{"compound": "Pd6In5Sn", "space_group": "Cmmm", "method": "r2SCAN", "intraband plasma frequency [eV]": 6.44, "rms Fermi velocity ⟨v_F²⟩^(1/2) [×10⁵ m/s]": 9.55, "ρλ [×10⁻¹⁶ Ω m²]": 11.9, "minimum unscreened plasma frequency [eV]": 6.37, "ω_p,max [eV]": 6.55, "best-axis ρλ [×10⁻¹⁶ Ω m²]": 11.5}
{"compound": "Y5ZnTe4", "space_group": "I4/m, no. 87", "method": "r2SCAN+rVV10", "unscreened Drude ħω_p [eV]": 2.42, "minimum unscreened plasma energy over polarizations [eV]": 2.33, "lowest plasmon excitation energy [eV]": 15.66, "percentage of solar radiation absorbed by an opaque slab [%]": 58, "luminous transmittance of a 10 nm thick film [%]": 50, "spectral width of the hyperbolic regime [eV]": 0.00}